With DFT-HSE06, we obtain for the H_{i}–S_{O} center in baddeleyite-type HfO2 (3-fold Hf-coordinated O site, mean distance 2.08 Å, total magnetic moment 0 μB for q = +3 and 1 μB for q = +2) (remark: it has rearranged away from the named sites; one charge is never the lowest (negative U); such energies were too low in their lab check) a vertical emission energy for radiative electron capture at charge state +3 of 1.10 eV.
With DFT-r2SCAN, we obtain for Si diffusion along the coincidence interface of Mo(110) with β-Si3N4(0001) (15:2 coincidence cell, rotation angle 19.5°, Si3N4 strained by 3.6% and 1.5%) (remark: this method missed its lab check; an idealized interface) a Q along [-111] (formation + migration) of 3.74 eV, a Q along [1-12] (formation + migration) of 3.74 eV, an activation energy in the easiest direction minus the bulk value of -0.50 eV and a ΔQ + E_seg for the direction of lowest activation energy, with ΔQ = Q_gb − Q_bulk of -1.17 eV.
With DFT-r2SCAN, we obtain for dissolved Be in Rh (space group Fm-3m) (remark: this method missed its lab check on differences between solutes) an equilibrium E_a for diffusion via vacancies, from the ground-state site of 3.03 eV.
Calculations on the reaction Ru(cymene)(chd)* → Ru(cymene)* + chd* on Ru(0001) precovered with 5.0 O per nm² (1.59 nm² cell, chd: 1,3-cyclohexadiene, cymene: p-cymene) with rev-vdW-DF2 (remark: this method missed its lab check on clean surfaces' barriers; the barrier may be too high, as the path starts above the reactants' lowest state; the path may rise further; only an estimate, as no saddle converged) yield an activation energy from the adsorbed reactant of 1.42 eV.
With rev-vdW-DF2, we obtain for the surface reaction CH3NC(CH3)NC(ads) + O(ads) → CH2NC(CH3)NC(ads) + OH(ads) on Co(0001) a C-H bond length in the transition state (breaking bond) of 1.47 angstrom, a forming H-O bond distance at the TS of 1.19 angstrom, a magnitude of the imaginary vibrational wavenumber at the saddle point, slab kept rigid of 1324 1/cm, a net Bader charge of the adsorbate at the transition state of -1.51 e and a zero-point energy correction to the forward activation energy of -0.15 eV.
Calculations on B on Ga's site next to Ca on Ga's site in wurtzite GaN (space group P63mc) (charge 0, spin 1/2, about Cs symmetry, nucleus: Ga with 4 N at 1.92 to 2.02 Å, 5.25 Å from the atom with the most spin, mean of 2 alike) with DFT-HSE06 (remark: the isotropic part lacks core polarization) yield an isotropic hyperfine parameter a(⁶⁹Ga) of -8.48 MHz and an axial hyperfine coupling constant b of ⁶⁹Ga (with A∥ = a + 2b) of 0.68 MHz.
Calculations on the band of the skeletal bend at CH bonded to two C and Co (mixed with the bend of CH bonded to two C and Co; the higher in wavenumber of 2 such; one mode per cell) at the reacting site after the step CoCp(CO)2 → Co(C5H5)(CO)* + CO* on pristine Ir(111) (cell area 1.0 nm²) with rev-vdW-DF2 (remark: not checked against measurements; the product may have lower forms) yield a per-cell infrared absorption intensity for light polarized normal to the surface of 0.1 km/mol.
Calculations on a surface O atom (bonded to 2 Al, and to Co of the adsorbate; accepting an H bond from O; 0.1 Å below the adsorbate-free surface's top heavy atom) beside the adsorbed product of the step O-H* + CoCp2 → O-Co(C5H5)* + CpH on hydroxylated alpha-phase Al2O3 (0001) with 15.3 × 10¹⁴ bridging OH groups per cm² (adsorbed at an areal density of 0.73/nm²) with PBEsol ΔSCF on r2SCAN+rVV10 geometries (remark: its lab check passed, but had no case like this; the program warned about the relaxation's electronic state; the product may have lower forms) yield an E_B(O 1s) (adsorbate-free surface E_vac = 0, calibrated to one experimental line) of 533.29 eV and an O 1s core-level shift with respect to the substrate line of -1.05 eV.
With HSE06-D3(BJ)//r2SCAN+rVV10, we obtain for the etch step (*N)2(*NH)SiH + HCl(g) → (*N)2(*NH)SiCl + H2(g) (HCl replacing H) on β-Si3N4(0001) with 6.0 Si-H and 6.0 NH per nm² (1.50 nm² surface cell) (remark: not checked against measurements) a ΔE_ads prior to reaction (< 0 when bound) of -0.36 eV, an energy of reaction for infinitely separated reactants and products of -0.95 eV, a ΔE_rxn from isolated reactants to adsorbed products (before desorption) of -1.03 eV and a desorption energy E_des of the volatile product of 0.09 eV.
Calculations on Y on Hf's site next to interstitial H in HfZrO4 (space group Pc) (polar orthorhombic phase, Hf and Zr in alternate (001) planes, charge +1, spin 1/2, about C1 symmetry, nucleus: H with 1 O at 0.97 Å, 1 Hf at 2.42 Å, 1 Zr at 2.42 Å and 1 Y at 2.74 Å, part of the defect, 2.97 Å from the atom with the most spin) with PBEsol on HSE06 geometries yield an isotropic ¹H HFCC a_iso of -0.14 MHz, a T(¹H) (A∥ = A_iso + 2T) of 1.98 MHz and a ∫(ρ↑ − ρ↓) dV over the atom's Voronoi cell of -0.001 electrons.
Calculations on the reaction O-H* + Ga(NMe2)3 → O-Ga(NMe2)2* + HNMe2 (first ligand exchange) on hydroxylated β-Ga2O3(010) with 5.8 terminal and 5.8 bridging OH/nm² (1.37 nm² surface cell) with RPBE//r2SCAN+rVV10 (remark: r2SCAN+rVV10 missed its lab check on barriers; a higher saddle may lie on the way; other bonds change too; the saddle covers only a later part of the step; the saddle covers only part of the step) yield a barrier for the back reaction of the adsorbed products of -0.05 eV.
With TASK, we obtain for substitutional In on the Si site near the a-SiO2/a-InGaZnO4 interface, model 2 (interface 1, depth 5.7 Å into a-SiO2, 4 oxygen neighbors) (remark: one site in one model; one charge is only metastable; involves a charge at which the stack's own anions bond to each other; the same calculation in HSE06 missed its lab check) a +1/0 CTL referenced to the VBM of amorphous InGaZnO4 of -1.00 eV.
Calculations on an O atom (bonded to 2 In and 1 Ga; 3.65 Å from the defect) at interstitial H (charge -1; as a hydroxyl; nearest metals Zn at 2.2 Å, In at 2.4 Å, In at 2.6 Å, In at 2.8 Å and Ga at 3.3 Å) in amorphous In-Ga-Zn oxide (In:Ga:Zn = 2:3:1) with DFT-r2SCAN (remark: such values missed their lab check; a learned potential made the glass; metals trap two of the electrons, and in HSE06 such forms are almost never as stable as charge +1) yield a ¹⁷O quadrupole coupling C_Q (eQV_zz/h) of 5.72 MHz and an asymmetry parameter η of the electric field gradient tensor of 0.69.
Calculations on one impact of a neutral 25 eV Ar atom on single WS2 sheet (normal incidence, impact line 1.08 Å from a top S atom and 1.12 Å from a W atom 1.6 Å below the top, slab at 0 K) with r2SCAN molecular dynamics (remark: not checked against measurements; a longer run might end differently; one trajectory, not a mean) yield a final count N_broken of broken slab bonds of 0.00.
With harmonic transition-state theory on r2SCAN+rVV10//rev-vdW-DF2, we obtain for the reaction Co(Me-amd)2* → Co(Me-amd)* + Me-amd* on Si-terminated CoSi2(111) precovered with 8.1 H per nm² (1.49 nm² cell, Me-amd: N,N'-dimethylacetamidinate) (remark: the same calculation in rev-vdW-DF2 missed its lab check on clean surfaces' barriers; the layer has a lower arrangement that the search missed; the saddle has no imaginary mode on a rigid slab; may be too fast, as any rise to the separated fragments isn't counted; may be bound too weakly, as this method favours another spin) a log10 of the probability of reaction per impinging gas molecule at 300 °C, provided the layer does not block it of 0.0.
Calculations on WF6 adsorbed on a bare TiC(100) slab (undissociated, 0.82 molecules/nm²) with rev-vdW-DF2 (remark: at best metastable, as a reacted form is lower in r2SCAN+rVV10) yield a length of the shortest adsorbate-to-surface W-C bond of 2.05 angstrom.
With G0W0@ωB97X-D3(BJ)//ωB97X-D3(BJ), we obtain for gaseous Ti(MeCp)I3 (name: triiodo(methylcyclopentadienyl)titanium) (remark: not checked against measurements) a BE of occupied level 7 (levels counted from the highest, degeneracies grouped) of 10.6 eV, a BE of occupied level 8 (levels counted from the highest, degeneracies grouped) of 10.9 eV, a BE of occupied level 9 (levels counted from the highest, degeneracies grouped) of 13.4 eV, a BE of occupied level 10 (levels counted from the highest, degeneracies grouped) of 13.7 eV, a BE of occupied level 11 (levels counted from the highest, degeneracies grouped) of 14.0 eV and a BE of occupied level 12 (levels counted from the highest, degeneracies grouped) of 14.4 eV.
Calculations on the band of the O-C stretch of CH3 bonded to O (one mode per cell) at the reacting site before the step OMe* + H* → MeOH (earlier: MeOH dissociates at a bond to H) on pristine Mo(110) (cell area 1.1 nm²) with r2SCAN+rVV10 (remark: such values missed their lab check in r2SCAN+rVV10) yield a harm. freq. of 1010 1/cm and a harmonic wavenumber ν̃ of the deuterated analogue (D instead of H) of 996 1/cm.
With HISS, we obtain for a V_O defect in the vicinity of the interface between HfO2/SiO2 and Si0.75Ge0.25(001) coherently strained to Si (0.9 Å into the amorphous SiO2 from interface 1, the upper (001) face of Si0.75Ge0.25 against SiO2, at a site bonded to 2 Si, Fermi level at the VBM of Si0.75Ge0.25, against O2 molecules) (remark: one site in one model; not checked against measurements) a formation energy of the defect with charge q = 0 of 5.66 eV.
With DFT-HSE06, we obtain for the Li_{Zn}–Ag_{Zn} center in wurtzite ZnO (ground-state structure at each charge state q) (remark: not checked against measurements) a minimum eigenvalue of the elastic dipole tensor P(q = -1), electron chemical potential at the VBM (positive for a defect that expands the host) of 0.0 eV, a middle eigenvalue of the elastic dipole tensor, charge state -1, E_F at the valence band maximum (positive for lattice expansion) of 2.2 eV and a largest eigenvalue of the defect force-dipole tensor at charge -1, with the Fermi level at the valence band edge (positive when the defect expands the lattice) of 5.2 eV.
With HSE06-D3(BJ)//r2SCAN+rVV10, we obtain for the reaction Si-H* + Sn(NMe2)4 → Si-Sn(NMe2)3* + HNMe2 (ligand exchange on a hydrogen-ended surface) on H/Si0.5Ge0.5(100)-(2×1) with 1 H on every dimer atom (1.22 nm² surface cell) (remark: not checked against measurements; one random arrangement of the alloy) an adsorption energy of the reactant before it reacts (negative values mean binding) of -0.83 eV, an E_rxn (separated products vs. separated reactants) of -1.11 eV, a ΔE_rxn from the separated reactants to the separated products, at the most favourable site found of -1.45 eV and an energy of reaction from isolated reactants to adsorbed products, before any product desorbs of -0.91 eV.
Calculations on the N recoil in Si2N2O (sinoite structure, c < b < a, PKA bonded to 3 Si, 200-atom supercell, 0 K, recoil along [-0.36 -1 0.1], 69° from the direction to a bonded neighbor, impact parameter 0.2 Å with the O atom 4.1 Å ahead, single trajectory, PKA energy 17.2 eV) with r2SCAN molecular dynamics yield a potential energy increase ΔU with respect to the ideal lattice after 25.71 fs of 13.57 eV, a potential energy increase ΔU with respect to the ideal lattice after 40.55 fs of 15.17 eV, a potential energy increase ΔU with respect to the ideal lattice after 60.74 fs of 15.23 eV, a potential energy increase ΔU with respect to the ideal lattice after 88.81 fs of 14.76 eV, a potential energy increase ΔU with respect to the ideal lattice after 130.91 fs of 12.90 eV and a potential energy increase ΔU with respect to the ideal lattice after 195.95 fs of 12.75 eV.
With HSE06 on r2SCAN geometries, we obtain for an O vacancy holding one H (charge 0; with one electron trapped on metals) in amorphous InGaZnO4 (cooled at 3 K/ps) (remark: not checked against measurements; a learned potential made the glass; such forms are almost never the stable ones; most sites may ionize in a larger cell; some sites aren't minima in HSE06; some sites have a separate and much higher structure than the next lower charge's) a second-moment width √M_2 of the whole EPR spectrum from In, Ga and H hyperfine couplings (mean value for 13 sites) of 224.6 mT, a σ of the entire EPR pattern (In, Ga and H hfs), min of 13 sites of 65.9 mT, a σ of the entire EPR pattern (In, Ga and H hfs), max of 13 sites of 765.1 mT and a 1σ spread over 13 sites in the rms width of the full EPR spectrum due to In, Ga and H hyperfine splittings of 189.4 mT.
With binary-encounter-Bethe (BEB) theory on Hartree-Fock orbitals with an ωB97M-V threshold, we obtain for gaseous Cr(CO)4(NH3) (name: amminetetracarbonylchromium) (remark: not checked against measurements; its ionization threshold is unsure) a total electron impact ionisation cross-section at 8 eV of 0.110 Å², a total electron impact ionisation cross-section at 10 eV of 0.627 Å², a total electron impact ionisation cross-section at 12 eV of 1.21 Å², a total electron impact ionisation cross-section at 15 eV of 1.97 Å², a total electron impact ionisation cross-section at 20 eV of 4.39 Å² and a total electron impact ionisation cross-section at 30 eV of 9.67 Å².